* Dy3Ga5O12 garnet: RPBE ion-clamped dielectric constant 4.18
* 6H-B Ba3NiSb2O9, based on the r2SCAN crystal structure: PBEsol+U (remark: on the structure from r²SCAN) ion-clamped dielectric constant 4.79